Formula	Theory	Energy from the start [eV]
Si: silicon with 1 As and 1 B added, and 3 Si removed, structure b7c446	r2SCAN	-0.41